| formula | space group | method | remark | mixing enthalpy with respect to C2/m YSc₂In₂N₅ and C2/m YSc₂Al₂N₅ [meV per atom] |
|---|---|---|---|---|
| Y2Sc4AlIn3N10 | C2 | HSE06 hybrid DFT | doubtful: it includes the strain energy of another functional's geometry | 13.14 |
| Y₂Sc₄Al₃InN₁₀ | #12 | DFT-LDA | doubtful: it includes the strain energy of another functional's geometry | 7.649 |